Simulation summary

compound, symmetry, system, method, γ_surf [J m⁻²]
NiTh4N4 (nickel thorium nitride), No. 129, "(112) facet, treated as non-magnetic", DFT-r2SCAN, 1.48